Simulation summary

Formula  Symmetry  System  Method  Result  observed
bcc W  -  (111) in-plane biaxial strain of +2%, no out-of-plane cell relaxation  DFT (PBE)  resistivity times mean free path, ρλ (in the basal plane) 8.743 10⁻¹⁶ Ω m²; resistivity times mean free path, ρλ (along c) 8.571 10⁻¹⁶ Ω m²  -
NiAs-type ScTe  -  -  r2SCAN meta-GGA  resistivity times mean free path, ρλ (in the basal plane) 28.99 10⁻¹⁶ Ω m²; resistivity times mean free path, ρλ (along c) 12.71 10⁻¹⁶ Ω m²  -
hcp Os  -  -  r2SCAN meta-GGA  resistivity times mean free path, ρλ (in the basal plane) 6.536 10⁻¹⁶ Ω m²; resistivity times mean free path, ρλ (along c) 4.335 10⁻¹⁶ Ω m²  -
trigonal AuPd2In  P-3m1, no. 164  -  DFT (PBEsol)  resistivity times mean free path, ρλ (in the basal plane) 9.858 10⁻¹⁶ Ω m²; resistivity times mean free path, ρλ (along c) 14.17 10⁻¹⁶ Ω m²; Poisson's ratio (Hill average) 0.397; longitudinal speed of sound in a polycrystal 3.805 km/s; transverse speed of sound in a polycrystal 1.576 km/s; elastic Debye temperature 207.7 K  -
NaCl-type InTe  -  -2% (111) biaxial strain  DFT (PBEsol)  resistivity times mean free path, ρλ (in the basal plane) 11.85 10⁻¹⁶ Ω m²; resistivity times mean free path, ρλ (along c) 10.85 10⁻¹⁶ Ω m²; mean in-plane stress, positive in tension -1.321 GPa  -
omega-Hf  -  -  r2SCAN meta-GGA  resistivity times mean free path, ρλ (in the basal plane) 16.57 10⁻¹⁶ Ω m²; Poisson's ratio (Hill average) 0.242; longitudinal speed of sound in a polycrystal 3.902 km/s; transverse speed of sound in a polycrystal 2.275 km/s; elastic Debye temperature 267.9 K  Hf (P63/mmc): Poisson's ratio 0.29 (298 K), longitudinal speed of sound 3840 m/s (polycrystal); Hf (hcp, P63/mmc): transverse speed of sound 2000 m/s; Hf (phase not stated): Debye temperature 252 K (low-temperature limit, approximate)
Li  Im-3m  -1.5% biaxial strain in the (111) plane  DFT-LDA  resistivity times mean free path, ρλ (in the basal plane) 9.231 10⁻¹⁶ Ω m²; resistivity times mean free path, ρλ (along c) 9.351 10⁻¹⁶ Ω m²; energy relative to the unstrained cell 0.854 meV/atom; mean in-plane stress, positive in tension -0.551 GPa  -
Nb2CSi  P-6m2  on the lattice of W2CSi  DFT (PBEsol)  resistivity times mean free path, ρλ (in the basal plane) 12.67 10⁻¹⁶ Ω m²; resistivity times mean free path, ρλ (along c) 20.61 10⁻¹⁶ Ω m²  -
β-brass (CuZn)  -  -1% (111) biaxial strain  DFT (PBE)  resistivity times mean free path, ρλ (in the basal plane) 7.261 10⁻¹⁶ Ω m²; resistivity times mean free path, ρλ (along c) 7.198 10⁻¹⁶ Ω m²; energy relative to the unstrained cell 2.087 meV/atom; mean in-plane stress, positive in tension -2.683 GPa  -
fcc Al  -  -0.8% (111) biaxial strain  AM05  resistivity times mean free path, ρλ (in the basal plane) 5.159 10⁻¹⁶ Ω m²; resistivity times mean free path, ρλ (along c) 4.921 10⁻¹⁶ Ω m²; energy relative to the unstrained cell 0.614 meV/atom; mean in-plane stress, positive in tension -1.217 GPa  -
L12 LaPd3  Pm-3m, no. 221  -2.4% (001) biaxial strain  DFT (PBEsol)  resistivity times mean free path, ρλ (in the basal plane) 18.87 10⁻¹⁶ Ω m²; resistivity times mean free path, ρλ (along c) 17.81 10⁻¹⁶ Ω m²; energy relative to the unstrained cell 11.34 meV/atom; mean in-plane stress, positive in tension -4.841 GPa  -
trigonal TaWMo  P3m1, no. 156  -  DFT (PBEsol)  resistivity times mean free path, ρλ (in the basal plane) 8.693 10⁻¹⁶ Ω m²; resistivity times mean free path, ρλ (along c) 7.787 10⁻¹⁶ Ω m²  -
trigonal ZrNbCN  P3m1, no. 156  cell parameters taken from VNbCN  DFT (PBEsol)  resistivity times mean free path, ρλ (in the basal plane) 19.33 10⁻¹⁶ Ω m²; resistivity times mean free path, ρλ (along c) 11.59 10⁻¹⁶ Ω m²  -
tetragonal LaC2  -  at 12 gigapascals  DFT (PBEsol)  resistivity times mean free path, ρλ (in the basal plane) 12.99 10⁻¹⁶ Ω m²; resistivity times mean free path, ρλ (along c) 9.032 10⁻¹⁶ Ω m²  -
AlB2-type ScB2  P6/mmm, no. 191  -  r2SCAN meta-GGA  resistivity times mean free path, ρλ (in the basal plane) 9.985 10⁻¹⁶ Ω m²; resistivity times mean free path, ρλ (along c) 11.97 10⁻¹⁶ Ω m²  -
trigonal NbTa2C3  P-3m1, no. 164  -  r2SCAN meta-GGA  resistivity times mean free path, ρλ (in the basal plane) 7.382 10⁻¹⁶ Ω m²; resistivity times mean free path, ρλ (along c) 7.956 10⁻¹⁶ Ω m²; Poisson's ratio (Hill average) 0.222; longitudinal speed of sound in a polycrystal 7.190 km/s; transverse speed of sound in a polycrystal 4.299 km/s; elastic Debye temperature 633.9 K  -
δ-AuSn  -  at 2 gigapascals  DFT (PBEsol)  resistivity times mean free path, ρλ (in the basal plane) 10.21 10⁻¹⁶ Ω m²; resistivity times mean free path, ρλ (along c) 11.88 10⁻¹⁶ Ω m²  -
α-Ti  -  +3% (0001) biaxial strain  DFT (PBEsol)  resistivity times mean free path, ρλ (in the basal plane) 11.73 10⁻¹⁶ Ω m²; resistivity times mean free path, ρλ (along c) 11.40 10⁻¹⁶ Ω m²; energy relative to the unstrained cell 18.17 meV/atom; mean in-plane stress, positive in tension 5.627 GPa  -
trigonal Ta2VMoC2  P3m1, no. 156  -  DFT (PBEsol)  resistivity times mean free path, ρλ (in the basal plane) 13.54 10⁻¹⁶ Ω m²; resistivity times mean free path, ρλ (along c) 13.56 10⁻¹⁶ Ω m²; Poisson's ratio (Hill average) 0.282; longitudinal speed of sound in a polycrystal 6.122 km/s; transverse speed of sound in a polycrystal 3.371 km/s; elastic Debye temperature 481.3 K  -
hcp Mg  P63/mmc, no. 194  at 4 gigapascals  r2SCAN meta-GGA  resistivity times mean free path, ρλ (in the basal plane) 10.79 10⁻¹⁶ Ω m²; resistivity times mean free path, ρλ (along c) 9.745 10⁻¹⁶ Ω m²  -
epsilon-ZrH2  I4/mmm  at 8 GPa  DFT (PBE)  resistivity times mean free path, ρλ (in the basal plane) 19.84 10⁻¹⁶ Ω m²; resistivity times mean free path, ρλ (along c) 18.49 10⁻¹⁶ Ω m²  -
rock-salt ScS  Fm-3m, no. 225  under uniaxial strain of +2.4% in the [001] direction  DFT (PBEsol)  resistivity times mean free path, ρλ (in the basal plane) 8.367 10⁻¹⁶ Ω m²; resistivity times mean free path, ρλ (along c) 8.839 10⁻¹⁶ Ω m²; energy relative to the unstrained cell 6.988 meV/atom; uniaxial stress, positive in tension 5.330 GPa  -
trigonal MoVC2  P-3m1, no. 164  -  DFT (PBEsol)  resistivity times mean free path, ρλ (in the basal plane) 7.272 10⁻¹⁶ Ω m²; resistivity times mean free path, ρλ (along c) 7.254 10⁻¹⁶ Ω m²  -
hcp Y  -  +1% (0001) biaxial strain  r2SCAN meta-GGA  resistivity times mean free path, ρλ (in the basal plane) 17.09 10⁻¹⁶ Ω m²; resistivity times mean free path, ρλ (along c) 6.397 10⁻¹⁶ Ω m²; energy relative to the unstrained cell 1.818 meV/atom; mean in-plane stress, positive in tension 0.924 GPa  -